oxygen vacancy with 2 incorporated hydrogen atoms near the interface of amorphous Al2O3 on amorphous InGaZnO4, a-InGaZnO4 side of interface 1, d = 1.5 Å
functional: hybrid DFT (HSE06)
remark: one site in one model; a nearby site is lower; a lower state of another sort isn't counted; a lower structure may be missing; not checked against measurements
binding energy (positive if bound) relative to 2 free H atoms (charge +2 before and after): 5.77 eV
binding energy (positive if bound) relative to 2 free H atoms (Fermi level at the CBM of amorphous InGaZnO4): 5.77 eV

an O vacancy with added 2 H near the interface of amorphous Al2O3 on amorphous InGaZn4O7, 1.0 Å into the amorphous InGaZn4O7 from interface 1
functional: hybrid DFT (HSE06)
remark: one site in one model; a lower structure may be missing; not checked against measurements
binding energy (positive if bound) relative to 2 free H atoms (charge +2 before and after): 5.19 eV
binding energy (positive if bound) relative to 2 free H atoms (Fermi level at the CBM of amorphous InGaZn4O7): 5.19 eV